{"compound": "Ca2Th4P5", "space_group": "R-3m", "method": "r2SCAN", "transparency bandwidth above the lowest plasmon energy [eV]": 0.00, "spectral bandwidth of optical hyperbolicity [eV]": 0.00, "CIELAB chroma": 6, "color coordinate L*": 55, "CIE a*": -1, "CIELAB yellow-blue coordinate b*": -6}
{"compound": "NaAs", "space_group": "P4/mmm", "method": "r2SCAN", "transparency bandwidth above the lowest plasmon energy [eV]": 0.46, "spectral bandwidth of optical hyperbolicity [eV]": 3.28, "CIELAB chroma": 1, "color coordinate L*": 87, "CIE a*": 0.00, "CIELAB yellow-blue coordinate b*": -1}
{"compound": "Ba3Sn2SbO9", "space_group": "P-3m1", "method": "r2SCAN", "transparency bandwidth above the lowest plasmon energy [eV]": 3.61, "spectral bandwidth of optical hyperbolicity [eV]": 0.34, "CIELAB chroma": 14, "color coordinate L*": 24, "CIE a*": 9, "CIELAB yellow-blue coordinate b*": -10}
{"compound": "Bi2InO6", "space_group": "P42/mnm", "method": "r²SCAN+rVV10", "transparency bandwidth above the lowest plasmon energy [eV]": 1.24, "spectral bandwidth of optical hyperbolicity [eV]": 0.00, "CIELAB chroma": 12, "color coordinate L*": 45, "CIE a*": -6, "CIELAB yellow-blue coordinate b*": -10}
{"compound": "Sc18O4N13H", "space_group": "P4/mmm", "method": "r2SCAN", "transparency bandwidth above the lowest plasmon energy [eV]": 0.00, "spectral bandwidth of optical hyperbolicity [eV]": 0.00, "CIELAB chroma": 40, "color coordinate L*": 41, "CIE a*": 40, "CIELAB yellow-blue coordinate b*": 2}
{"compound": "Cu3GaS4", "space_group": "P-43m", "method": "r2SCAN", "transparency bandwidth above the lowest plasmon energy [eV]": 0.39, "spectral bandwidth of optical hyperbolicity [eV]": 0.00, "CIELAB chroma": 19, "color coordinate L*": 29, "CIE a*": 17, "CIELAB yellow-blue coordinate b*": -9}
{"compound": "AlHf4N5", "space_group": "P3m1", "method": "r2SCAN", "transparency bandwidth above the lowest plasmon energy [eV]": 0.00, "spectral bandwidth of optical hyperbolicity [eV]": 0.60, "CIELAB chroma": 21, "color coordinate L*": 94, "CIE a*": -8, "CIELAB yellow-blue coordinate b*": 19}
{"compound": "LiTaO2", "space_group": "R-3m", "method": "r²SCAN+rVV10", "transparency bandwidth above the lowest plasmon energy [eV]": 0.34, "spectral bandwidth of optical hyperbolicity [eV]": 2.64, "CIELAB chroma": 1, "color coordinate L*": 84, "CIE a*": 0.00, "CIELAB yellow-blue coordinate b*": 1}
{"compound": "Y16Cu2P8S7", "space_group": "P-3m1", "method": "r2SCAN", "transparency bandwidth above the lowest plasmon energy [eV]": 0.00, "spectral bandwidth of optical hyperbolicity [eV]": 0.00, "CIELAB chroma": 22, "color coordinate L*": 44, "CIE a*": -3, "CIELAB yellow-blue coordinate b*": -22}
{"compound": "Ag3Br", "space_group": "I4/mmm", "method": "r2SCAN", "transparency bandwidth above the lowest plasmon energy [eV]": 0.00, "spectral bandwidth of optical hyperbolicity [eV]": 0.69, "CIELAB chroma": 3, "color coordinate L*": 64, "CIE a*": -2, "CIELAB yellow-blue coordinate b*": 2}
{"compound": "hexagonal copper(II) sulfide", "method": "r2SCAN", "transparency bandwidth above the lowest plasmon energy [eV]": 0.55, "spectral bandwidth of optical hyperbolicity [eV]": 0.96, "CIELAB chroma": 17, "color coordinate L*": 50, "CIE a*": -5, "CIELAB yellow-blue coordinate b*": -16}
{"compound": "Ca2NiCuH6", "space_group": "Fm-3m", "method": "r2SCAN", "transparency bandwidth above the lowest plasmon energy [eV]": 0.14, "spectral bandwidth of optical hyperbolicity [eV]": 0.00, "CIELAB chroma": 5, "color coordinate L*": 69, "CIE a*": -4, "CIELAB yellow-blue coordinate b*": 3}
{"compound": "SrY2Te3", "space_group": "Immm", "method": "r2SCAN", "transparency bandwidth above the lowest plasmon energy [eV]": 0.00, "spectral bandwidth of optical hyperbolicity [eV]": 0.00, "CIELAB chroma": 18, "color coordinate L*": 39, "CIE a*": 12, "CIELAB yellow-blue coordinate b*": -13}
{"compound": "BaCaNb2O6", "space_group": "Pmn21", "method": "r2SCAN", "transparency bandwidth above the lowest plasmon energy [eV]": 2.69, "spectral bandwidth of optical hyperbolicity [eV]": 0.00, "CIELAB chroma": 66, "color coordinate L*": 41, "CIE a*": 61, "CIELAB yellow-blue coordinate b*": 25}
{"compound": "Ba3LaZr2Ti2N8", "space_group": "C2/m", "method": "r²SCAN+rVV10", "transparency bandwidth above the lowest plasmon energy [eV]": 0.10, "spectral bandwidth of optical hyperbolicity [eV]": 0.22, "CIELAB chroma": 9, "color coordinate L*": 55, "CIE a*": -3, "CIELAB yellow-blue coordinate b*": -8}
{"compound": "LiTiO2", "space_group": "I41/amd", "method": "r2SCAN", "transparency bandwidth above the lowest plasmon energy [eV]": 2.32, "CIELAB chroma": 63, "color coordinate L*": 78, "CIE a*": 3, "CIELAB yellow-blue coordinate b*": 63, "lowest plasma energy ħω_p over all polarisations [eV]": 1.75}
{"compound": "Sr3YO4", "space_group": "C2/m", "method": "r²SCAN+rVV10", "transparency bandwidth above the lowest plasmon energy [eV]": 2.97, "spectral bandwidth of optical hyperbolicity [eV]": 0.00, "CIELAB chroma": 89, "color coordinate L*": 52, "CIE a*": 55, "CIELAB yellow-blue coordinate b*": 71}
{"compound": "Mg2PtGa", "space_group": "F-43m", "method": "r2SCAN", "transparency bandwidth above the lowest plasmon energy [eV]": 0.00, "spectral bandwidth of optical hyperbolicity [eV]": 0.00, "CIELAB chroma": 6, "color coordinate L*": 72, "CIE a*": -5, "CIELAB yellow-blue coordinate b*": -3}
{"compound": "Sr2Nd4Y2Bi4O6Te", "space_group": "I4mm", "method": "r2SCAN", "transparency bandwidth above the lowest plasmon energy [eV]": 0.48, "spectral bandwidth of optical hyperbolicity [eV]": 1.70, "CIELAB chroma": 35, "color coordinate L*": 49, "CIE a*": 33, "CIELAB yellow-blue coordinate b*": -10}
{"compound": "K2TaWO6", "space_group": "Fm-3m", "method": "r2SCAN", "transparency bandwidth above the lowest plasmon energy [eV]": 2.01, "spectral bandwidth of optical hyperbolicity [eV]": 0.00, "CIELAB chroma": 40, "color coordinate L*": 19, "CIE a*": 34, "CIELAB yellow-blue coordinate b*": -22}
{"compound": "Mg2AlTi9N12", "space_group": "R3m", "method": "r2SCAN", "transparency bandwidth above the lowest plasmon energy [eV]": 0.00, "spectral bandwidth of optical hyperbolicity [eV]": 0.23, "CIELAB chroma": 29, "color coordinate L*": 52, "CIE a*": 29, "CIELAB yellow-blue coordinate b*": 3}
{"compound": "CaHf3N4", "space_group": "Pm-3m", "method": "r2SCAN", "transparency bandwidth above the lowest plasmon energy [eV]": 0.37, "spectral bandwidth of optical hyperbolicity [eV]": 0.00, "CIELAB chroma": 73, "color coordinate L*": 79, "CIE a*": 9, "CIELAB yellow-blue coordinate b*": 73}
{"compound": "Ag6Mg3Ge4O12", "space_group": "C2/m", "method": "r2SCAN", "transparency bandwidth above the lowest plasmon energy [eV]": 1.36, "spectral bandwidth of optical hyperbolicity [eV]": 1.76, "CIELAB chroma": 50, "color coordinate L*": 49, "CIE a*": 46, "CIELAB yellow-blue coordinate b*": 18}
{"compound": "Bi2GaO6", "space_group": "P42/mnm", "method": "r2SCAN", "transparency bandwidth above the lowest plasmon energy [eV]": 1.28, "spectral bandwidth of optical hyperbolicity [eV]": 0.00, "CIELAB chroma": 12, "color coordinate L*": 47, "CIE a*": -5, "CIELAB yellow-blue coordinate b*": -11}
{"compound": "K6Na6WO6", "space_group": "R-3", "method": "r2SCAN", "transparency bandwidth above the lowest plasmon energy [eV]": 0.00, "spectral bandwidth of optical hyperbolicity [eV]": 0.00, "CIELAB chroma": 34, "color coordinate L*": 60, "CIE a*": 11, "CIELAB yellow-blue coordinate b*": 32}
{"compound": "KHg", "space_group": "Pm-3m", "method": "r²SCAN+rVV10", "transparency bandwidth above the lowest plasmon energy [eV]": 0.61, "spectral bandwidth of optical hyperbolicity [eV]": 0.00, "CIELAB chroma": 60, "color coordinate L*": 91, "CIE a*": -14, "CIELAB yellow-blue coordinate b*": 59}
{"compound": "Nd4TaN5", "space_group": "C2/m", "method": "r2SCAN", "transparency bandwidth above the lowest plasmon energy [eV]": 0.00, "spectral bandwidth of optical hyperbolicity [eV]": 0.00, "CIELAB chroma": 14, "color coordinate L*": 47, "CIE a*": -7, "CIELAB yellow-blue coordinate b*": -13}
{"compound": "NH4Ga3F9", "space_group": "P63mc", "method": "r2SCAN", "transparency bandwidth above the lowest plasmon energy [eV]": 6.55, "spectral bandwidth of optical hyperbolicity [eV]": 0.00, "CIELAB chroma": 103, "color coordinate L*": 60, "CIE a*": 42, "CIELAB yellow-blue coordinate b*": 94}
{"compound": "Ta3SeS8", "space_group": "P21/m", "method": "r2SCAN", "transparency bandwidth above the lowest plasmon energy [eV]": 0.00, "spectral bandwidth of optical hyperbolicity [eV]": 1.45, "CIELAB chroma": 11, "color coordinate L*": 70, "CIE a*": 0.00, "CIELAB yellow-blue coordinate b*": 11}
{"compound": "rutile-type rhenium dioxide", "method": "r2SCAN", "transparency bandwidth above the lowest plasmon energy [eV]": 0.43, "spectral bandwidth of optical hyperbolicity [eV]": 0.03, "CIELAB chroma": 11, "color coordinate L*": 82, "CIE a*": -3, "CIELAB yellow-blue coordinate b*": 10}
{"compound": "In4Ge4O13F", "space_group": "F-43m", "method": "r²SCAN+rVV10", "transparency bandwidth above the lowest plasmon energy [eV]": 3.05, "spectral bandwidth of optical hyperbolicity [eV]": 0.00, "CIELAB chroma": 12, "color coordinate L*": 32, "CIE a*": -2, "CIELAB yellow-blue coordinate b*": -12}
{"compound": "MgHf3S6", "space_group": "C2/m", "method": "r²SCAN+rVV10", "transparency bandwidth above the lowest plasmon energy [eV]": 0.98, "spectral bandwidth of optical hyperbolicity [eV]": 0.77, "CIELAB chroma": 24, "color coordinate L*": 47, "CIE a*": 1, "CIELAB yellow-blue coordinate b*": -24}